Computed values

BaV2CoO8 [P-3, #147] / r²SCAN / lattice parameter a 5.369 Å / cell parameter along the c axis 7.118 Å / density 3.982 g cm⁻³ / mean nearest-neighbour distance 1.810 Å / smallest interatomic separation 1.655 Å
Fe4AsP3Se4 [P1] / HSE / V/N 14.4 Å^3/atom
ZrTi2Ni9 [R-3m], (0001) surface, 6.2 Å film / HSE12s (remark: doubtful: it includes the strain energy of another functional's geometry) / γ_surf 2.32 J m-2
Ru3Co5 [Cmm2, #35], neutral vacancy on the cobalt sublattice (next to 8 Co and 4 Ru), cell size N_atoms = 32 / r2SCAN+rVV10 / D(E) averaged from about 0.4 eV below to about 0.4 eV above EF 1.107 states/eV per atom / DOS spin polarization near EF -15.42 % / total magnetic moment per cell 36.2 μB / maximum spin magnetic moment on a single atom 1.970 μB